Computed values

When a neutral Mg-site vacancy (V_Mg) in Mg2CoO4 (Fd-3m) (28-atom supercell) is calculated with DFT-PBE, the total spin moment m_s of the cell is 0.003 μB and the highest spin moment of any atom is 2.887 μB. When a CsMn2P2(101) slab (I4/mmm) (film thickness 10.9 Å) is calculated with PET-OMat-S (machine-learned potential), the surface energy γ is 0.75 J/m². When Ga2BAl3N6 (P31m) is calculated with DFT-HSE06, the theoretical largest E_g near the Fermi energy is 4.786 eV and the theoretical energy gap between occupied and unoccupied states is 4.786 eV. We ran DFT-PBEsol on a cubic rubidium hexabromostannate(111) slab (film thickness 19.1 Å) and found that its theoretical band-gap energy is 1.35 eV. We ran PET-OMat-S (machine-learned potential) on neutral antisite Sn on the Si sublattice (Sn_Si) (next to 3 C) in Sn2Si3C4Ge (Cm) (supercell size: 30 atoms, reference: pure elements) and found that its energy of formation is 0.38 eV. We ran DFT-PBEsol on ferroelectric sodium nitrite and found that its formation energy from the elements is -0.96 eV per atom. In the lab, NaNO2 (Imm2) shows a formation enthalpy of -359 kJ/mol, or -0.93 eV/atom (rhombic, 298 K). When a neutral Hg vacancy in CeHgO3 (R32) (30-atom cell) is calculated with DFT (LDA), the average outward displacement of the defect's nearest neighbors is 0.207 angstrom and the largest displacement of a host atom is 0.264 angstrom. We ran DFT-PBE on a SbVSe4(110) slab (Imma) (film thickness 5.2 Å) (remark: doubtful: it includes the strain energy of another functional's geometry) and found that its surface energy γ is 0.17 J/m².